Simulation summary

At the r2SCAN+rVV10 level, Cs₂IN₃ (No. 127) shows a nearest neighbours (N–N) of 1.18 Å, a nearest neighbours (Cs–N) of 3.24 Å and a nearest neighbours (Cs–I) of 3.90 Å.
At the r2SCAN meta-GGA level, PuHS (P-6m2) shows a volume of 16.2 Å³/atom.
According to r2SCAN+rVV10, Rb2AgInAs2 (Ibam) has an electrons per atom (filled shells, In 5p) of 1.8, an electrons per atom (filled shells, As 4s) of 1.7, a band centre from the valence band top (filled shells, As 4s) of -10.07 eV, an electrons per atom (filled shells, As 4p) of 4.2 and a band centre from the valence band top (filled shells, As 4p) of -2.02 eV.
At the r2SCAN+rVV10 level, SeTe₂ (No. 58) shows an electrons per atom (filled shells, Te 5s) of 1.9, a band centre from the valence band top (filled shells, Te 5s) of -11.63 eV, an electrons per atom (filled shells, Te 5p) of 3.9, a band centre from the valence band top (filled shells, Te 5p) of -3.34 eV, an electrons per atom (filled shells, Se 4p) of 4.2 and a band centre from the valence band top (filled shells, Se 4p) of -3.76 eV.
According to r2SCAN meta-GGA, AlPd₅Pt₆ (No. 71) has a states at Fermi level with spin-orbit coupling of 1.18 per eV per atom.
According to r2SCAN meta-GGA, Ba₃Ge₂O₈Sn (No. 164) has a bulk over shear modulus of 2.85, a longitudinal sound speed of 4.40 km/s, a transverse sound speed of 2.15 km/s, a mean sound speed of 2.42 km/s, a Debye temperature of 281 K and a minimum lattice thermal conductivity of 0.74 W/(m K).
According to r2SCAN meta-GGA, CaAuIn (Pnma) has an absorption of a small sphere in water (400 to 700 nm) of 18 μm²/μm³ and an absorption of a small sphere in water (700 to 1350 nm) of 6.1 μm²/μm³.
At the r2SCAN meta-GGA level, Sc3Hf4NbN8 (R-3m) shows a quadrupole coupling size (Nb) of 5.28 MHz and a highest NQR line (Nb) of 0.880 MHz.